Simulation summary

Compound, Symmetry, System, Theory, Result
tetragonal PbNbTiHf, P4mm, -, PET-MAD-S 1.6 (machine-learned potential), "elastic constant C44 51.88 GPa; Poisson's ratio (Hill) 0.344; speed of sound (longitudinal, polycrystalline) 3.776 km s⁻¹; polycrystalline shear wave velocity 1.841 km s⁻¹; elastic-constant Debye temperature TD 226.4 K"
rhombohedral CS₁₄, R3̄m, under an applied pressure of 2 GPa, r2SCAN+D3(BJ), calculated direct band gap 2.599 eV
HfS₂ (hafnium disulphide), -, sheet, rev-vdW-DF2, mean 2D Young's modulus 82.90 N/m
monoclinic GeSi₁₃, Cm, uniaxial strain ε = +1.6% along [010], PBEsol, average electron effective mass 0.27 m_0
Ga2CS, P-4m2, on the lattice of Al2CS, PBEsol, calculated direct band gap 1.827 eV
TaCo5Al4, P4/mmm, -, r2SCAN, E_f -0.47 eV atom⁻¹
1T-palladium diselenide, -, uniaxial strain ε = -1.2% along [0001], LDA, DOS near EF (about ±0.2 eV) 0.402 states/eV per atom; ⟨vF⟩ 5.790 10⁵ m/s; E(ε) − E(0) 0.554 meV/atom; axial stress under uniaxial loading (tensile positive) -0.811 GPa
Sc3As2Se, P63/mmc, -1.5% uniaxial strain along [0001], r2SCAN, mean transverse normal strain 0.402 %